Calculated properties

HSE06 gives F on O's site in amorphous In-Ga-Zn oxide (In:Ga:Zn = 1:1:2) (at an O site originally bonded to Zn at 1.88 Å, Zn at 1.88 Å, In at 2.08 Å, Fermi level at the conduction band minimum, against ½F2 and ½O2) (remark: a learned potential made the glass; not checked against measurements; one site in one model; may include the glass's own relaxation) a ΔEf (charge +1) of -1.05 eV.
r²SCAN+rVV10//rev-vdW-DF2 predicts that CH(ads) on Si-terminated t-MoSi2(112) with preadsorbed Si (7.3 nm⁻²) (1.24 nm² cell) (remark: the same calculation in rev-vdW-DF2 missed its lab check on clean surfaces; the search may have missed a lower arrangement of the layer) has a ΔE_form (ref. CH4(g) and H2(g)) of 1.19 eV.